Calculated properties

With DFT (PBEsol), we obtain for substitutional lead on the indium site (PbIn) (next to 4 As) in orthorhombic AlAs₂In₂Sb (space group #44) (on 1 of 10 sublattice sites) a cell parameter a of 4.301 Å, a lattice parameter b of 4.348 Å, a mean distance between the dopant and its 4 nearest neighbours of 2.763 Å and a relative change in volume per atom of 1.605 %.
Calculations on monoclinic ordered Mg₀.₂Zn₀.₈O (space group #12) with DFT (PBEsol) yield a cell parameter a of 9.974 Å, a lattice parameter b of 3.013 Å and a c of 7.367 Å.
With r2SCAN meta-GGA, we obtain for substitutional sulfur on the nitrogen site (SN) (site 1 of 6) in trigonal hafnium titanium niobium nitride Hf₂TiNb₃N₆ (space group #156) (on 1 of 24 sublattice sites) a cell parameter a of 3.034 Å, a c of 16.56 Å, a mean distance between the dopant and its 6 nearest neighbours of 2.376 Å and a relative change in volume per atom of 2.071 %.
With DFT (PBE), we obtain for substitutional tungsten on the titanium site (WTi) in tetragonal intermetallic TiCoGa₅ (space group #123) (on 1 of 4 sublattice sites) a cell parameter a of 4.106 Å, a c of 6.448 Å, a mean distance between the dopant and its 14 nearest neighbours of 2.890 Å and a relative change in volume per atom of -0.158 %.